{"formula": "β-Ga2O3", "sg": "C2/m", "case": "B on Ga's site, tetrahedral Ga site, neutral, B relaxed off the site, 1e20 defects/cm³", "xc": "r2SCAN + T-matrix and Boltzmann transport", "remark": "this method missed its lab check; the longest shear waves are probably too slow", "mean phonon relaxation rate due to defect scattering at 1 THz [ns⁻¹]": 0.35}
{"formula": "zinc blende indium phosphide", "sg": "F-43m", "case": "magnesium replacing indium, defect charge -1, concentration 1e20 cm⁻³, carrier-phonon scattering not included", "xc": "HSE06 (partly with r2SCAN force constants) + T-matrix and Boltzmann transport", "remark": "the same calculation in r2SCAN missed its lab check on dopants that give free carriers; the defect's scattering is probably a little low; the change in the bonds probably reaches beyond the atoms calculated", "mean phonon relaxation rate due to defect scattering at 0.5 THz [ns⁻¹]": 0.038, "mean phonon relaxation rate due to defect scattering at 1 THz [ns⁻¹]": 0.67, "mean phonon relaxation rate due to defect scattering at 1.5 THz [ns⁻¹]": 4.7, "mean phonon relaxation rate due to defect scattering at 2 THz [ns⁻¹]": 21, "mean phonon relaxation rate due to defect scattering at 3 THz [ns⁻¹]": 80}